{"compound": "SbSeCl", "space_group": "P6₃mc, #186", "system": "atomically thin sheet, layer number N = 1", "method": "G0W0+BSE", "ground-state direct-exciton binding energy [eV]": 0.655, "lowest optically allowed excitonic transition energy [eV]": 2.733}
{"compound": "PbSi4O9", "space_group": "P-6c2", "method": "HSE06+BSE", "ground-state direct-exciton binding energy [eV]": 0.860, "n at 589 nm including e–h interaction": 1.865}